{"compound": "gas-phase abstraction from MoO2I2 by atomic hydrogen to form MoO2I and HI", "method": "ωB97X-D3(BJ)", "first reactant's reacting Mo–I bond length [angstrom]": 2.57, "Mayer bond order of the reacting Mo-I bond in the first reactant": 1.12, "net charge on the Mo atom in reactant 1 by Hirshfeld partitioning [e]": 0.75}
{"compound": "prereaction complex for the ligand exchange MoO2I2(g) + AlH(CH3)2(g) → MoH(O)2I(g) + Al(CH3)2I(g)", "system": "spin-zero state", "method": "ωB97X-D3(BJ)", "length of the Mo–I bond that is cleaved in the reaction [angstrom]": 2.57, "Mayer bond order of the Mo–I bond broken in the reaction": 1.22, "length of the Al–H bond that is cleaved in the reaction [angstrom]": 1.70, "Mayer bond order of the Al–H bond broken in the reaction": 0.49, "r(Mo–H) for the bond made in the reaction [angstrom]": 2.04, "Mo-H MBO (bond formed on reaction)": 0.41}
{"compound": "gas-phase ligand-exchange reaction MoI4 + Al(CH3)3 → Mo(CH3)I3 + Al(CH3)2I", "method": "ωB97X-D3(BJ)", "first reactant's reacting Mo–I bond length [angstrom]": 2.53, "Mayer bond order of the reacting Mo-I bond in the first reactant": 1.28, "net charge on the Mo atom in reactant 1 by Hirshfeld partitioning [e]": 0.34, "length of the aluminum–carbon bond that reacts in the second reactant [angstrom]": 1.96, "Al–C Mayer bond order in the second reactant (reacting bond)": 1.05, "Hirshfeld charge at the Al center of the second reactant [e]": 0.59}
{"compound": "prereaction complex for the ligand exchange MoO2I2(g) + Al(CH3)3(g) → MoO2(CH3)I(g) + Al(CH3)2I(g)", "system": "spin-zero state", "method": "ωB97X-D3(BJ)", "length of the Mo–I bond that is cleaved in the reaction [angstrom]": 2.55, "Mayer bond order of the Mo–I bond broken in the reaction": 1.21, "length of the Al–C bond that is cleaved in the reaction [angstrom]": 1.98, "Mayer bond order of the Al–C bond broken in the reaction": 1.01, "r(Mo–C) for the bond made in the reaction [angstrom]": 3.59, "Mo-C MBO (bond formed on reaction)": 0.04}
{"compound": "gas-phase ligand-exchange reaction MoO2I2 + SiH2Cl2 → MoO2ClI + SiH2ClI", "method": "ωB97X-D3(BJ)", "first reactant's reacting Mo–I bond length [angstrom]": 2.57, "Mayer bond order of the reacting Mo-I bond in the first reactant": 1.12, "net charge on the Mo atom in reactant 1 by Hirshfeld partitioning [e]": 0.75, "length of the silicon–chlorine bond that reacts in the second reactant [angstrom]": 2.04, "Si–Cl Mayer bond order in the second reactant (reacting bond)": 1.18, "Hirshfeld charge at the Si center of the second reactant [e]": 0.35}
{"compound": "intermediate complex in the ligand exchange MoI4 + AlCl3 → MoClI3 + AlCl2I in the gas phase", "system": "2S + 1 = 3, old and new bonds coexisting", "method": "ωB97X-D3(BJ)", "length of the Mo–I bond that is cleaved in the reaction [angstrom]": 2.65, "Mayer bond order of the Mo–I bond broken in the reaction": 0.88, "length of the Al–Cl bond that is cleaved in the reaction [angstrom]": 2.18, "Mayer bond order of the Al–Cl bond broken in the reaction": 0.83, "r(Mo–Cl) for the bond made in the reaction [angstrom]": 2.58, "Mo-Cl MBO (bond formed on reaction)": 0.50}
{"compound": "gaseous MoI4", "system": "name: molybdenum tetraiodide", "method": "ωB97X-D3(BJ)", "Mo–I distance (center to ligand) [angstrom]": 2.532, "I–Mo–I angle [deg]": 109}
{"compound": "the gas-phase ligand exchange MoI4 + Si2H6 → MoHI3 + SiH3SiH2I", "method": "ωB97X-D3(BJ)", "first reactant's reacting Mo–I bond length [angstrom]": 2.53, "Mayer bond order of the reacting Mo-I bond in the first reactant": 1.28, "net charge on the Mo atom in reactant 1 by Hirshfeld partitioning [e]": 0.34, "length of the silicon–hydrogen bond that reacts in the second reactant [angstrom]": 1.49, "Si–H Mayer bond order in the second reactant (reacting bond)": 0.95, "q_Hirshfeld(Si) at the reaction site in reactant 2 [e]": 0.2}